First-principles data

monoclinic YSc2HfP4 in P2/m, monoclinic by DFT (r2SCAN) => states at the Fermi level per eV per atom of its element (Y 4d) 0.22, states at the Fermi level per eV per atom of its element (Sc 3d) 0.29, states at the Fermi level per eV per atom of its element (Hf 5d) 0.40, states at the Fermi level per eV per atom of its element (P 3p) 0.075
hexagonal NbAuZn4 in P6/mmm, hexagonal by DFT (r2SCAN) => states at the Fermi level per eV per atom of its element (Nb 4d) 1.30, states at the Fermi level per eV per atom of its element (Au 5d) 0.093, states at the Fermi level per eV per atom of its element (Zn 3d) 0.011